Au1 Sb3 Sn2 (space group Cm, No. 8), chemically ordered, Imm2; r²SCAN; average volume per atom: 33.9 Å³/atom
Fe1 Li1 Mg1 O3 (space group Imm2, No. 44); r²SCAN; enthalpy of formation: -2.30 eV per atom
Ag2 Au1 Te2 (space group C2/m, No. 12), (010) in-plane biaxial strain of +1.2%; PBEsol; average DOS within approximately ±0.2 eV of the Fermi level: 0.284 states/eV per atom; strain energy per atom: 0.358 meV/atom; average in-plane stress (tensile positive): 0.114 GPa
Au1 Cu1 Fe2 O4 (space group P-6m2, No. 187); SCAN+rVV10; net magnetic moment μ: 1.24 Bohr magnetons per atom
Hf1 Po1 (space group P6_3/mmc, No. 194); r²SCAN+SOC; average DOS within approximately ±0.2 eV of the Fermi level: 0.299 states/eV per atom
Ca1 Sb4 (space group P2_1/c, No. 14); PBEsol; unit cell dimension a: 5.831 angstrom; lattice parameter b: 6.364 angstrom; lattice parameter c: 9.516 angstrom; density: 5.014 g/cc; average distance from each atom to its closest neighbor: 2.883 angstrom; lattice angle β of the conventional cell: 98.63 degrees
Hg1 Se1 Te1 Zn1 (space group C2, No. 5), P1 atomic arrangement with 50% mixed pairs; HSE06; energy difference ΔE with respect to the Cc ordered configuration: 13.29 meV/atom
Ag4 Ga3 Sr2 Zn1 (space group P-4m2, No. 115); PET-OMAD-S (machine-learned potential); polycrystalline shear modulus in the Voigt-Reuss-Hill approximation: 18.71 GPa; Young's modulus (Voigt–Reuss–Hill average): 50.94 GPa; stiffness matrix element C11: 86.76 GPa; stiffness matrix element C12: 34.95 GPa; stiffness matrix element C13: 57.09 GPa; stiffness matrix element C33: 85.22 GPa
As1 C2 Hf4 Mg1 (space group P-6m2, No. 187), +1.6% axial strain in the [0001] direction; SevenNet-l3i5 (machine-learned potential); average volume per atom: 17.4 Å³/atom
D022 TiAl3 (space group I4/mmm); PET-OMat-S (machine-learned potential) (remark: without LO-TO splitting); maximum zone-center phonon frequency (no LO-TO splitting): 340 1/cm
Cu1 S2 Se2 W1 (space group P-3m1, No. 164); rev-vdW-DF2; enthalpy of formation: -0.12 eV per atom
MgGaF5 (space group C2/c), -3.6% biaxial strain in the (100) plane, other dimensions held; HSE06; calculated band gap: 8.13 eV